The (100) facet of CdVO3Cl (space group Pnma, #62) was studied in r2SCAN+rVV10, where its semi-local DFT electron affinity (EA) equals 5.89 eV and its semilocal ionization energy equals 8.84 eV.
Within r2SCAN+rVV10, the (11-1) facet of Cu2Ga2Te3Se (space group C2, #5) is found to have a semi-local DFT electron affinity (EA) of 3.98 eV and a semilocal ionization energy of 4.83 eV.
The (110) facet of zinc-blende BePo was studied in r2SCAN meta-GGA, where its semi-local DFT electron affinity (EA) equals 2.88 eV and its semilocal ionization energy equals 4.85 eV.
The (11-20) facet of HgInPSe (space group R3m, #160) was studied in r2SCAN+rVV10, where its semi-local DFT electron affinity (EA) equals 5.16 eV and its semilocal ionization energy equals 5.39 eV.
The (010) facet of Zn4TeSe3 (space group Pmm2, #25) was studied in r2SCAN+rVV10, where its semi-local DFT electron affinity (EA) equals 3.93 eV and its semilocal ionization energy equals 5.48 eV.
Within r2SCAN+rVV10, the (01-12) facet of CoZrF6 (space group R-3, #148) is found to have a semi-local DFT electron affinity (EA) of 4.94 eV and a semilocal ionization energy of 6.86 eV.
Within r2SCAN+rVV10, the (10-12) facet of TbCuTe2 (space group P3m1, #156) (remark: a learned potential puts a cut that couldn't be used 0.11 J/m² lower; 4f levels left out) is found to have a semi-local DFT electron affinity (EA) of 4.00 eV and a semilocal ionization energy of 4.74 eV.
The (110) facet of Ta2Pd3S8 (space group Pbam, #55) was studied in r2SCAN+rVV10, where its semi-local DFT electron affinity (EA) equals 4.77 eV and its semilocal ionization energy equals 5.70 eV.
Within r2SCAN+rVV10, the (010) facet of Zn4TeS3 (space group Pmm2, #25) is found to have a semi-local DFT electron affinity (EA) of 3.77 eV and a semilocal ionization energy of 5.29 eV.
The (201) surface of La2Al4O9 (space group Pbam) was studied in r2SCAN meta-GGA (remark: the crystal distorts in a learned potential), where its semi-local DFT electron affinity (EA) equals 1.92 eV and its semilocal ionization energy equals 6.28 eV.
Within r2SCAN meta-GGA, the (010) facet of wurtzite-derived BeSiN2 is found to have a semi-local DFT electron affinity (EA) of 1.24 eV and a semilocal ionization energy of 7.04 eV.
The (111) facet of elpasolite Cs2NaYCl6 was studied in r2SCAN+rVV10 (remark: about 1.4 eV more on a face of like energy), where its semi-local DFT electron affinity (EA) equals 0.70 eV and its semilocal ionization energy equals 6.29 eV.
Within r2SCAN+rVV10, the (0001) facet of KAlMo2O8 (space group P-3m1, #164) is found to have a semi-local DFT electron affinity (EA) of 2.37 eV and a semilocal ionization energy of 6.71 eV.
The (010) facet of Mg2GeSiN4 (space group Pmn2_1, #31) was studied in r2SCAN+rVV10, where its semi-local DFT electron affinity (EA) equals 1.56 eV and its semilocal ionization energy equals 4.62 eV.
Within r2SCAN+rVV10, the (110) surface of Ba4Bi2O (space group I4mm) (remark: a learned potential puts a cut that couldn't be used 0.07 J/m² lower) is found to have a semi-local DFT electron affinity (EA) of 1.44 eV and a semilocal ionization energy of 2.30 eV.
The (11-2) facet of Ag2ZnSiSe3S (space group Cm, #8) was studied in r2SCAN+rVV10 (remark: about 0.9 eV more on a face of like energy), where its semi-local DFT electron affinity (EA) equals 4.27 eV and its semilocal ionization energy equals 5.32 eV.
Within r2SCAN+rVV10, the (100) facet of Si3As4 (space group P-43m, #215) is found to have a semi-local DFT electron affinity (EA) of 4.55 eV and a semilocal ionization energy of 5.16 eV.
The (111) facet of SrTa2O6 (space group Pm-3, #200) was studied in r2SCAN+rVV10, where its semi-local DFT electron affinity (EA) equals 3.56 eV and its semilocal ionization energy equals 6.18 eV.
The (001) facet of AgAl3As2Se2 (space group P-4m2, #115) was studied in r2SCAN+rVV10, where its semi-local DFT electron affinity (EA) equals 3.33 eV and its semilocal ionization energy equals 5.05 eV.
The (010) surface of AlTaO4 (space group Pbcn) was studied in r2SCAN+rVV10 (remark: about 1.0 eV more on a face of like energy), where its semi-local DFT electron affinity (EA) equals 3.27 eV and its semilocal ionization energy equals 7.18 eV.
The (101) facet of AgCd2AlS4 (space group I-42m, #121) was studied in r2SCAN meta-GGA, where its semi-local DFT electron affinity (EA) equals 4.41 eV and its semilocal ionization energy equals 6.20 eV.
Within r2SCAN+rVV10, the (0001) surface of CdC2Se2O6F6 (space group R-3) is found to have a semi-local DFT electron affinity (EA) of 3.03 eV and a semilocal ionization energy of 7.25 eV.
The (31-1) facet of Sr3CaN2I2 (space group Cm, #8) was studied in r2SCAN meta-GGA, where its semi-local DFT electron affinity (EA) equals 1.49 eV and its semilocal ionization energy equals 3.89 eV.
Within r2SCAN+rVV10, the (0001) facet of AlGeTe3 (space group P-31m, #162) is found to have a semi-local DFT electron affinity (EA) of 4.17 eV and a semilocal ionization energy of 5.53 eV.
Within r2SCAN+rVV10, the (011) facet of Cs2PbO2 (space group P-1, #2) is found to have a semi-local DFT electron affinity (EA) of 1.00 eV and a semilocal ionization energy of 3.10 eV.
Within r2SCAN+rVV10, the (0001) facet of apatite-type Ba5V3O12F is found to have a semi-local DFT electron affinity (EA) of 1.26 eV and a semilocal ionization energy of 5.71 eV.
The (010) facet of RbDyZnTe3 (space group Cmcm, #63) was studied in r2SCAN meta-GGA (remark: 4f levels left out), where its semi-local DFT electron affinity (EA) equals 1.36 eV and its semilocal ionization energy equals 3.11 eV.
The (001) surface of InSbSe (space group Pm) was studied in r2SCAN+rVV10 (remark: from the mean of two unlike faces), where its semi-local DFT electron affinity (EA) equals 4.21 eV and its semilocal ionization energy equals 5.27 eV.
The (010) facet of Tl2TeS3 (space group Pnma, #62) was studied in r2SCAN+rVV10, where its semi-local DFT electron affinity (EA) equals 3.42 eV and its semilocal ionization energy equals 4.78 eV.
The (110) facet of CsCuO (space group Cmcm, #63) was studied in r2SCAN meta-GGA, where its semi-local DFT electron affinity (EA) equals 0.40 eV and its semilocal ionization energy equals 1.84 eV.
Within r2SCAN+rVV10, the (100) surface of Zn2AsN3 (space group Cmc21) is found to have a semi-local DFT electron affinity (EA) of 3.82 eV and a semilocal ionization energy of 5.77 eV.
The (110) facet of Tb2Ti2O7 (space group Fd-3m, #227) was studied in r2SCAN+rVV10 (remark: 4f levels left out), where its semi-local DFT electron affinity (EA) equals 3.04 eV and its semilocal ionization energy equals 6.34 eV.